Simulation summary

Compound & System & Functional & Remark & Initial-state contribution to the O 1s binding energy shift from the average over O atoms in the defect-free film [eV] & Initial-state O 1s core-level binding energy shift relative to the same atom in the defect-free structure [eV] \\
\hline
amorphous InGaZnO4 (cooled at 270 K/ps) & O atom (bonded to 3 In and 1 Zn; 3.60 Å from the defect) at interstitial H (charge -1; as a hydroxyl; nearest metals In at 2.6 Å, In at 2.7 Å, Ga at 2.8 Å, In at 2.8 Å and In at 3.0 Å) & DFT (r2SCAN) & not checked against measurements; a learned potential made the glass; metals trap two of the electrons, and in HSE06 such forms are almost never as stable as charge +1; includes a lasting rearrangement of the glass; without the cell's charged background, about 0.2 eV higher per unit of positive charge; with the core hole its sign may differ & 0.36 & 0.23 \\